Simulation summary

hexagonal Ba3Ni2MoO9 (P6_3/mmc, #194) / r2SCAN / net moment: 0.1 μB per atom
tetragonal Na2Ti2Sb2O (I4/mmm, #139) / PBE / net moment: 0.1 μB per atom
cubic Mo6CoIr (Pm-3, #200), +1.5% biaxial strain in the (111) plane, other dimensions held / PW91 / net moment: 0.2 μB per atom
MoCoSi (F-43m) / PBE / net moment: 0.1 μB per atom